First-principles data

pristine Nb(110), ordered monolayer of the phosphonic acid C4H11O3P (R-PO(OH)2 → RPO3H* + ½ H2, R = butyl), grafting density 5.21 molecules/nm², 2 per simulation cell / optB88-vdW on rev-vdW-DF2 geometries (remark: this kind of calculation missed its lab check; such changes were mostly too negative; noisy by about 0.05 eV) / overlayer-induced change in work function ΔW -2.50 eV
the reaction CH3OH* → CH3* + OH* on Ru(10-15) precovered with 1.2 chd per nm², 1.69 nm² cell, chd: 1,3-cyclohexadiene / harmonic transition-state theory on r2SCAN+rVV10//rev-vdW-DF2 (remark: the same calculation in rev-vdW-DF2 missed its lab check on clean surfaces' barriers) / log10 of the forward rate coefficient in s⁻¹ at 200 °C -1.9 / log10 of the forward rate coefficient in s⁻¹ at 300 °C 0.8 / log10 of the forward rate coefficient in s⁻¹ at 400 °C 2.8 / log10 of the backward rate constant in site⁻¹ s⁻¹ at 300 °C and unit coverages -12.1 / log10 of the reactive sticking coefficient at 300 °C, neglecting site blocking by the layer -7.5
interstitial H in amorphous In-W-Zn oxide (In:W:Zn = 3:1:2), 155-atom sample no. 3, Fermi level at the conduction band minimum, against ½H2 / HISS (remark: a learned potential made the glass; not checked against measurements; includes a lasting rearrangement of the glass) / most-stable-site formation energy (charge -1, OH plus two adjacent trapped electrons) -0.65 eV
hexagonal titanium silicon carbide (P6<sub>3</sub>/mmc), H trapped at a vacancy of Si, nearest neighbors of H: 3 Ti / r²SCAN / ħω_min of the three H normal modes (frozen host) 124 meV / second-lowest of the three local vibrational mode energies of H (host atoms fixed) 143 meV / energy of the highest of the three local vibrational modes of H in a frozen host lattice 143 meV
(001) silicon with a nitrided SiO<sub>2</sub> dielectric, N atom (bonded to 3 Si at 1.73 to 1.75 Å; 2.7 Å from the defect's centre; 0.3 Å into the amorphous SiO2 from the interface) at a regular Si-Si bond with added O (charge 0; 1.1 Å into the Si from the interface) in a stack / HSE06 (remark: one small model of the interface) / IAO-derived net atomic charge q(N) in the ground state -1.12 e
LaF<sub>3</sub> bulk phase (P-3c1), etch reaction LaF3(s) + 2 CF3COOH(g) → LaF(CF3COO)2(g) + 2 HF(g) / RPBE//r2SCAN+rVV10 (remark: only r2SCAN+rVV10 has a lab check's verdict) / overall energy of reaction per atom etched 2.31 eV
4H-SiC(000-1) with one H per top C atom, after an uptake of 24.4 O nm⁻², reaction 1/2 O2(g) → O(surface), surface unit cell of 0.98 nm² / r2SCAN+rVV10 (remark: this method missed its lab check on metals; a rebuilt layer, which a real surface needn't reach; on the hexagonally stacked one of this polytype's two terraces) / ΔE<sub>r</sub> averaged over coverage from 0 to this value -3.14 eV / mean ΔE<sub>rxn</sub> from 12.2 nm⁻² up to this coverage -3.03 eV
amorphous InGaO_x (In/Ga = 1/2), O atom (neighbours Ga at 1.84 Å (which has 4 O), Ga at 1.87 Å (4 O), Ga at 1.88 Å (4 O)), pristine, quenched model 1, 1 eV broadening, energies calibrated against the measured ZnO peak / LAK with a full core hole on r2SCAN geometries (remark: not checked against measurements; a learned potential made the glass) / O K-edge absorption cross section at the 1st of 3 peaks 0.95 Mb / absolute height of the 2nd of 3 peaks in the oxygen K-edge absorption spectrum 1.29 Mb / O K-edge absorption cross section at the 3rd of 3 peaks 0.41 Mb